* Al₂Ga₃P₅ (R3m, rhombohedral): PET-OMat-S (machine-learned potential) direction-averaged lattice contribution to the thermal conductivity at 300 K 41.74 W m-1 K-1, 300 K lattice thermal conductivity (LTC) transverse to the c axis 48.26 W m-1 K-1, lattice thermal conductivity (κ_xx + κ_yy + κ_zz)/3 at 300 K with one isotope per element 42.81 W m-1 K-1
* NiZn₂Ba (R3m, rhombohedral): LDA (remark: doubtful: it includes the strain energy of another functional's geometry) E_form -0.17 eV per atom
* TiSSe (P3m1): MS-B86bl calculated band-gap energy 0.00 eV
* Co₂ZnMg₂O₅ (Imm2, orthorhombic): MACE-MPA-0 (machine-learned potential) atomic volume 12.4 Å3/atom
* VW₄N₅ (P6̄m2, hexagonal): r2SCAN average DOS within approximately ±0.2 eV of the Fermi level 0.443 states/eV per atom
* AuCN (P6mm, hexagonal): rVV10 E_form 0.28 eV per atom
* Zn2ZrTiO6 (R3): PBE0+SOC calculated E_g (direct) 5.788 eV, Voigt–Reuss–Hill shear modulus 82.23 GPa, E_Hill 217.0 GPa, elastic modulus C11 335.6 GPa, elastic modulus C12 166.9 GPa, elastic modulus C13 131.5 GPa
* W₂Nb₃TaC₃ (P3m1, trigonal): r²SCAN+rVV10+SOC atomic volume 13.4 Å3/atom